DFT results

| crystal | space group | case | theory | result |
|---|---|---|---|---|
| MgRuRhSi | F-43m | (110) surface, 6.3 Å film | r2SCAN | nearest-neighbor distance averaged over all atoms 2.501 Å; separation of the film's two opposite outermost atomic planes 5.042 Å; shortest nearest-neighbor distance 2.460 Å |
| CrOCl | Pmmn | sheet, 2 layers | r2SCAN+rVV10 | nearest-neighbor distance averaged over all atoms 2.091 Å; vertical height h between the lowest and highest atoms 12.79 Å; mean interlayer distance 7.718 Å |
| AuNiPd$_{2}$ | R-3m, #166 | (10-10) facet, 5.6 Å thick film | r2SCAN | nearest-neighbor distance averaged over all atoms 2.569 Å; separation of the film's two opposite outermost atomic planes 5.128 Å; shortest nearest-neighbor distance 2.368 Å |
| Ga$_{3}$Pd$_{2}$Mg$_{2}$ | C2/m, #12 | (001) facet, 12.4 Å thick film | r2SCAN | nearest-neighbor distance averaged over all atoms 2.563 Å; separation of the film's two opposite outermost atomic planes 11.32 Å; shortest nearest-neighbor distance 2.490 Å |
| FeMnS$_{3}$ | P2$_{1}$/m, #11 | (100) facet, 11.1 Å thick film | PBEsol | nearest-neighbor distance averaged over all atoms 2.201 Å; separation of the film's two opposite outermost atomic planes 10.37 Å; shortest nearest-neighbor distance 2.075 Å |
| NiCoSi$_{2}$ | Pmc2$_{1}$, #26 | (010) facet, 11.5 Å thick film | r2SCAN | nearest-neighbor distance averaged over all atoms 2.235 Å; separation of the film's two opposite outermost atomic planes 10.57 Å; shortest nearest-neighbor distance 2.190 Å |
| Ag$_{6}$La$_{5}$Sr | Cmmm, #65 | (010) facet, 8.0 Å thick film | r2SCAN | nearest-neighbor distance averaged over all atoms 3.209 Å; separation of the film's two opposite outermost atomic planes 5.514 Å; shortest nearest-neighbor distance 3.145 Å |
| TiVRuSn | F-43m | (110) surface, 4.4 Å film | r2SCAN | nearest-neighbor distance averaged over all atoms 2.489 Å; separation of the film's two opposite outermost atomic planes 2.808 Å; shortest nearest-neighbor distance 2.326 Å |